Calculated properties

Formula; Case; Theory; Remark; Core-level Ge 3d5/2 binding energy (from the vacuum level of the adsorbate-free surface, calibrated to one measured line) [eV]; Core-level Ge 3d5/2 binding-energy shift (relative to the substrate's own line) [eV]
clean Ge(100)-p(2×2) surface with asymmetric dimers; "surface Ge atom (bonded to 3 Ge, and to N of the adsorbate; 0.7 Å below the adsorbate-free surface's top heavy atom; one of 2 alike) beside the adsorbed product of the step N2H4 → NHNH2* + H* (N2H4 dissociates at a bond to H), coverage 0.78 per nm²"; HSE06 ΔSCF on r2SCAN+rVV10 geometries; "a 3p hole stands in for the 3d one; the product may have lower forms"; 34.28; 0.46
Cl:Si₀.₅Ge₀.₅(100)-(2×1) with both atoms of every dimer singly Cl-terminated; "surface Ge atom (bonded to 2 Si and Ge, and to C of the adsorbate; 1.9 Å below the adsorbate-free surface's top heavy atom) beside reacted ZnEt2 (split into C2H5ClZn (with Cl from the slab, on Cl) and C2H5 (on Ge)), coverage 0.82 per nm²"; PBEsol ΔSCF on r2SCAN+rVV10 geometries; "its lab check passed, but had no case like this; one random arrangement of the alloy; a 3p hole stands in for the 3d one; other products may be lower"; 34.95; -0.01